Computed values

Formula	Space group	Case	Theory	Remark	Result
zirconium nitride (ZrN)	Fm$\bar{3}$m	relaxed (110)[1$\bar{1}$0] shear, constant hydrostatic P = 4 GPa, stress and strain measured from the pressurized state	r2SCAN	-	volume change (at 1.4% shear strain) 0.0 %; volume change (at 3.5% shear strain) 0.2 %; volume change (at 7% shear strain) 0.8 %; volume change (at 10.5% shear strain) 1.7 %
gallium nitride (GaN)	P6$_{3}$mc	ordered alloy formed by replacing 1 out of every 4 Ga atoms with Sc, wurtzite phase, neutral P3m1 Ga$_{3}$ScN$_{4}$ cell with complete (0001) layers of Sc, sheared on the (10$\bar{1}$0) plane in the [$\bar{1}$2$\bar{1}$0] direction, remaining stresses relaxed to zero	r2SCAN	a metastable form, as the cell has a lower one with no load	volume change (at 21% shear strain) -1.5 %; volume change (at 23.1% shear strain) -2.0 %; volume change (at 24.5% shear strain) -2.3 %; volume change (at 26.2% shear strain) -2.7 %; volume change (at 28% shear strain) -3.2 %
SnO2	P42/mnm	rutile-type structure, in shear on (001) along [010], other stresses relaxed	r2SCAN	-	volume change (at 21% shear strain) -1.0 %; volume change (at 24.5% shear strain) -1.6 %; volume change (at 28% shear strain) -2.4 %; volume change (at 31.5% shear strain) -3.2 %; volume change (at 35% shear strain) -4.7 %; volume change (at 35.9% shear strain) -5.5 %
tin monoxide (SnO)	P4/nmm	litharge structure, in tension along [001], other stresses relaxed	r²SCAN+rVV10	-	volume change (at 10% tensile strain) 8.8 %; volume change (at 10.6% tensile strain) 9.4 %; volume change (at 11.2% tensile strain) 10.0 %; volume change (at 11.9% tensile strain) 10.5 %; volume change (at 12.5% tensile strain) 11.1 %; volume change (at 13.1% tensile strain) 11.6 %